Computed values

[r2SCAN+rVV10//rev-vdW-DF2] reaction Ir(C2H4)2(acac)* → Ir(CH3C(O)CC(CH3)O)(C2H4)2* + H* on Ir(111) precovered with 5.6 CO per nm², 1.61 nm² cell, acac: acetylacetonate (remark: the same calculation in rev-vdW-DF2 missed its lab check on clean surfaces' barriers; the barrier may be too high, as the path starts above the reactants' lowest state; it binds differently on the clean surface): change in transition-state energy from the clean surface, with both energies relative to the gas = 0.97 eV
[RPBE//rev-vdW-DF2] reaction Si3H8* → SiH3SiH2* + SiH3* on Si-terminated CoSi2(111) precovered with 3.4 (EtCp) per nm², surface cell area 1.49 nm² (remark: the layer has a lower arrangement that the search missed; only an estimate, as no saddle converged; the clean surface's cell may differ in width; it binds differently on the clean surface): change in transition-state energy from the clean surface, with both energies relative to the gas = 2.43 eV
[r2SCAN+rVV10//rev-vdW-DF2] reaction Ru(acac)3* + O* → Ru(CH3C(O)CHC(CH2)O)(acac)2* + OH* on Ru(0001) precovered with 5.0 O per nm², 1.59 nm² cell, acac: acetylacetonate (remark: the same calculation in rev-vdW-DF2 missed its lab check on clean surfaces' barriers; the clean surface's cell may differ in width): change in transition-state energy from the clean surface, with both energies relative to the gas = 1.02 eV
[r2SCAN+rVV10//rev-vdW-DF2] dissociation of adsorbed MoOCl into adsorbed MoO and Cl on the O-covered, Si-terminated Mo₃Si(110) surface (11.8 O nm⁻²), surface cell area 1.35 nm² (remark: the same calculation in rev-vdW-DF2 missed its lab check on clean surfaces' barriers; the layer has a lower arrangement that the search missed; the barrier may be too high, as the path starts above the reactants' lowest state; the surface itself rearranges; the layer rearranges into a higher form than its reference, and a lower one may exist): change in transition-state energy from the clean surface, with both energies relative to the gas = 0.89 eV
[r2SCAN+rVV10//rev-vdW-DF2] dissociation of adsorbed Si₂Cl₆ into adsorbed SiCl₂SiCl₃ and Cl on the I-covered, Si-terminated TaSi₂(10-12) surface (5.2 I nm⁻²), surface cell area 1.53 nm² (remark: the same calculation in rev-vdW-DF2 missed its lab check on clean surfaces' barriers; the saddle has no imaginary mode on a rigid slab; it binds differently on the clean surface): change in transition-state energy from the clean surface, with both energies relative to the gas = 1.21 eV
[r2SCAN+rVV10//rev-vdW-DF2] the reaction TaF* → Ta* + F* on Al-terminated Al3Ta(110) precovered with 8.6 F per nm², 1.4 nm² cell (remark: the same calculation in rev-vdW-DF2 missed its lab check on clean surfaces' barriers; the barrier may be too high, as the path starts above the reactants' lowest state; the saddle has no imaginary mode on a rigid slab; the surface itself rearranges; the layer rearranges into a higher form than its reference, and a lower one may exist): change in transition-state energy from the clean surface, with both energies relative to the gas = 1.55 eV
[RPBE//rev-vdW-DF2] SiCl₄* → SiCl₃* + Cl* on Si-terminated IrSi(011) (b < a < c) with 10.2 P nm⁻² preadsorbed, surface cell area 1.57 nm² (remark: DFT didn't follow the whole path; it binds differently on the clean surface): change in transition-state energy from the clean surface, with both energies relative to the gas = -0.01 eV
[RPBE//rev-vdW-DF2] reaction CH₃OH* → CH₃O* + H* on Rh(211) precovered with 1.7 hfac per nm², 1.78 nm² cell, hfac: hexafluoroacetylacetonate (remark: the layer has a lower arrangement that the search missed; the search may have missed a lower arrangement of the layer; the clean surface's cell may differ in width): change in transition-state energy from the clean surface, with both energies relative to the gas = 0.05 eV
[RPBE//rev-vdW-DF2] the reaction ScCp2Cl* → Sc(cyclo[CCHCHCHCH])CpCl* + H* on Al/Sc-terminated Al3Sc(111) precovered with 5.4 C2H5 per nm², 2.03 nm² cell (remark: the barrier may be too high, as the path starts above the reactants' lowest state; it binds differently on the clean surface): change in transition-state energy from the clean surface, with both energies relative to the gas = 2.90 eV
[r2SCAN+rVV10//rev-vdW-DF2] the reaction HCHO* → CH2* + O* on Mo(110) precovered with 2.9 (CH3)3CN per nm², 1.75 nm² cell (remark: the same calculation in rev-vdW-DF2 missed its lab check on clean surfaces' barriers; the clean surface's cell may differ in width): change in transition-state energy from the clean surface, with both energies relative to the gas = 0.28 eV
[RPBE//rev-vdW-DF2] the reaction AlH(CH3)2* → AlH(CH3)* + CH3* on Al-terminated Al3Ti(110) precovered with 8.6 Br per nm², 1.4 nm² cell (remark: the layer has a lower arrangement that the search missed; the barrier may be far too high, as the path may not begin at the reactant's lowest pose; the surface itself rearranges; counts from the reactant's rearranged layer; may include a further rebuilding of the surface; only an estimate, as no saddle converged; it binds differently on the clean surface; the clean surface's value is doubtful): change in transition-state energy from the clean surface, with both energies relative to the gas = 2.57 eV
[r2SCAN+rVV10//rev-vdW-DF2] reaction Cu(dmap)2* → Cu(dmap)* + dmap* on Al-terminated θ-CuAl2(001) precovered with 16.4 H per nm², 1.83 nm² cell, dmap: 1-dimethylamino-2-propoxide (remark: the same calculation in rev-vdW-DF2 missed its lab check on clean surfaces' barriers; the surface itself rearranges; the layer rearranges into a higher form than its reference, and a lower one may exist; may include a further rebuilding of the surface; the clean surface's value is doubtful; it binds differently on the clean surface): change in transition-state energy from the clean surface, with both energies relative to the gas = 1.01 eV
[RPBE//rev-vdW-DF2] reaction Rh(CH2CHCH2)(CO)2* → Rh(CH2CHCH2)(CO)* + CO* on Si-terminated MnP-type RhSi(011) (axes b < a < c) precovered with 20.2 Rh per nm², surface cell area 1.58 nm² (remark: the surface itself rearranges; the clean surface's value is doubtful; it binds differently on the clean surface; the top lies below the separated reactants or products): change in transition-state energy from the clean surface, with both energies relative to the gas = -2.00 eV
[RPBE//rev-vdW-DF2] reaction AlH3(N(CH3)3)* → AlH2(N(CH3)3)* + H* on Al/Ni-terminated NiAl(110) precovered with 0.6 iPr-amd per nm², 1.64 nm² cell, iPr-amd: N,N'-diisopropylacetamidinate (remark: the clean surface's cell may differ in width): change in transition-state energy from the clean surface, with both energies relative to the gas = 0.09 eV
[optB88-vdW//rev-vdW-DF2] reaction Co(iPr-amd)2* → Co(iPr-amd)* + iPr-amd* on Co/Si-terminated CoSi(100) precovered with 20.5 Co per nm², 1.56 nm² cell, iPr-amd: N,N'-diisopropylacetamidinate (remark: the same calculation in rev-vdW-DF2 missed its lab check on clean surfaces' barriers; the clean surface was searched harder than the layer; only an estimate, as no saddle converged; the clean surface's value is doubtful): change in transition-state energy from the clean surface, with both energies relative to the gas = 0.43 eV
[rev-vdW-DF2] SiH₃CH₃* dissociating to SiH₂CH₃* + H* on Ni/Si-terminated NiSi(111) at 1.9 Me-amd/nm², 1.54 nm² cell, Me-amd: N,N'-dimethylacetamidinate (remark: this method missed its lab check on clean surfaces' barriers; the search may have missed a lower arrangement of the layer; the clean surface's cell may differ in width; it binds differently on the clean surface): change in transition-state energy from the clean surface, with both energies relative to the gas = 0.22 eV